Calculated properties

Formula; Space group; Theory; Computed Eg [eV]; experiment
tetragonal zinc tantalate; P4_2/mnm, #136; G0W0 with spin-orbit coupling; 4.77; ZnTa2O6 (Pbcn): band gap = 4.36 eV
rhombohedral lithium nitrate; R-3c, #167; DD-r²SCANH; 7.89; -